DFT results

compound; space group; functional; remark; result
AlSnSe; R-3m; r2SCAN+SOC; The undoped crystal's own electrons and holes change the coefficient by 10 μV/K or more up to 10²⁰ per cm³ at 300 K, up to 10²⁰ at 600 K and up to 10²¹ at 900 K, and the second set's often at heavier doping and lower temperature too. Those values, of which some even have their sign reversed, hang on the overlap, and on giving electrons and holes the same relaxation time. r2SCAN can close a real gap. HSE06 gives these bands no gap; "300 K intrinsic carrier concentration 2.6e+20 cm^-3; 600 K intrinsic carrier concentration 3.2e+20 cm^-3; 900 K intrinsic carrier concentration 4.1e+20 cm^-3"
Ba2LaSnS5; Cmc21; HSE06+SOC; -; "300 K intrinsic carrier concentration 1.9e+21 cm^-3; 600 K intrinsic carrier concentration 1.9e+21 cm^-3; 900 K intrinsic carrier concentration 1.9e+21 cm^-3"
Sm₃AlC; Pm-3m; r2SCAN+SOC; The undoped crystal's own electrons and holes change the coefficient by 10 μV/K or more up to 10²⁰ per cm³ at 300 K, up to 10²¹ at 600 K and up to 10²¹ at 900 K, and the second set's often at heavier doping and lower temperature too. Those values hang on the overlap, and on giving electrons and holes the same relaxation time. r2SCAN can close a real gap; "300 K intrinsic carrier concentration 2.5e+20 cm^-3; 600 K intrinsic carrier concentration 4.4e+20 cm^-3; 900 K intrinsic carrier concentration 6.9e+20 cm^-3"
AgInZrS₄; Imma; HSE06+SOC; -; 900 K intrinsic carrier concentration 1.4e+16 cm^-3
K₂Cu₂ThS₄; C2/m; r2SCAN+SOC; The undoped crystal's own electrons and holes change the coefficient by 10 μV/K or more up to 10¹⁸ per cm³ at 900 K, and the second set's often at heavier doping and lower temperature too. Those values hang on the gap, and on giving electrons and holes the same relaxation time. r2SCAN usually makes a gap too narrow. HSE06 gives these bands a gap of 1.95 eV; "600 K intrinsic carrier concentration 9.5e+14 cm^-3; 900 K intrinsic carrier concentration 1e+17 cm^-3"
Ag₂HgSnS₄; I-42m; HSE06+SOC; -; "600 K intrinsic carrier concentration 2e+15 cm^-3; 900 K intrinsic carrier concentration 9.6e+16 cm^-3"
Sr₂SnTe₃; Immm; r2SCAN+SOC; The undoped crystal's own electrons and holes change the coefficient by 10 μV/K or more up to 10¹⁸ per cm³ at 900 K, and the second set's often at heavier doping and lower temperature too. Those values hang on the gap, and on giving electrons and holes the same relaxation time. r2SCAN usually makes a gap too narrow. HSE06 gives these bands a gap of 1.56 eV; 900 K intrinsic carrier concentration 5.8e+16 cm^-3
cubic antiperovskite Rb₃OBr; -; HSE06+SOC; -; 900 K intrinsic carrier concentration 7.3e+15 cm^-3
rhombohedral silver bismuth selenide; R-3m; r2SCAN+SOC; The undoped crystal's own electrons and holes change the coefficient by 10 μV/K or more up to 10¹⁸ per cm³ at 300 K, up to 10¹⁹ at 600 K and up to 10²⁰ at 900 K, and the second set's often at heavier doping and lower temperature too. Those values hang on the gap, and on giving electrons and holes the same relaxation time. r2SCAN usually makes a gap too narrow. HSE06 gives these bands a gap of 0.38 eV; "300 K intrinsic carrier concentration 1.8e+17 cm^-3; 600 K intrinsic carrier concentration 6.4e+18 cm^-3; 900 K intrinsic carrier concentration 3.1e+19 cm^-3"
ScInSe2; R3m; r2SCAN+SOC; The undoped crystal's own electrons and holes change the coefficient by 10 μV/K or more up to 10¹⁹ per cm³ at 300 K, up to 10¹⁹ at 600 K and up to 10²⁰ at 900 K, and the second set's often at heavier doping and lower temperature too. Those values, of which some even have their sign reversed, hang on the gap, and on giving electrons and holes the same relaxation time. r2SCAN usually makes a gap too narrow. HSE06 gives these bands a gap of 0.36 eV; "300 K intrinsic carrier concentration 2.9e+18 cm^-3; 600 K intrinsic carrier concentration 1.5e+19 cm^-3; 900 K intrinsic carrier concentration 3.6e+19 cm^-3"
Zr₂TiPd₄As₄; Pm; r2SCAN+SOC; The undoped crystal's own electrons and holes change the coefficient by 10 μV/K or more up to 10²⁰ per cm³ at 300 K, up to 10²¹ at 600 K and up to 10²¹ at 900 K, and the second set's often at heavier doping and lower temperature too. Those values, of which some even have their sign reversed, hang on the overlap, and on giving electrons and holes the same relaxation time. r2SCAN can close a real gap. HSE06 gives these bands no gap; "300 K intrinsic carrier concentration 3.8e+20 cm^-3; 600 K intrinsic carrier concentration 4.8e+20 cm^-3; 900 K intrinsic carrier concentration 6.4e+20 cm^-3"
Sr2ZnSbN; P21/m; r2SCAN+SOC; The undoped crystal's own electrons and holes change the coefficient by 10 μV/K or more up to 10¹⁹ per cm³ at 900 K, and the second set's often at heavier doping and lower temperature too. Those values hang on the gap, and on giving electrons and holes the same relaxation time. r2SCAN usually makes a gap too narrow. HSE06 gives these bands a gap of 1.00 eV; "600 K intrinsic carrier concentration 1.1e+17 cm^-3; 900 K intrinsic carrier concentration 2e+18 cm^-3"
ScSiSe₃; R-3; r2SCAN+SOC; The undoped crystal's own electrons and holes change the coefficient by 10 μV/K or more up to 10¹⁸ per cm³ at 900 K, and the second set's often at heavier doping and lower temperature too. Those values hang on the gap, and on giving electrons and holes the same relaxation time. r2SCAN usually makes a gap too narrow. HSE06 gives these bands a gap of 2.02 eV; 900 K intrinsic carrier concentration 9e+16 cm^-3
3R-tungsten disulphide; R3m; HSE06+SOC; -; 900 K intrinsic carrier concentration 1.1e+16 cm^-3
iron trigallide; P4₂/mnm; r2SCAN+SOC; The undoped crystal's own electrons and holes change the coefficient by 10 μV/K or more up to 10¹⁹ per cm³ at 600 K and up to 10²⁰ at 900 K, and the second set's often at heavier doping and lower temperature too. Those values, of which some even have their sign reversed, hang on the gap, and on giving electrons and holes the same relaxation time. HSE06 gives these bands a gap of 0.94 eV; "300 K intrinsic carrier concentration 9.3e+14 cm^-3; 600 K intrinsic carrier concentration 1.4e+18 cm^-3; 900 K intrinsic carrier concentration 2.4e+19 cm^-3"
HgIn₄As₄Se; R3m; HSE06+SOC; -; "300 K intrinsic carrier concentration 1.3e+16 cm^-3; 600 K intrinsic carrier concentration 3.6e+17 cm^-3; 900 K intrinsic carrier concentration 1.6e+18 cm^-3"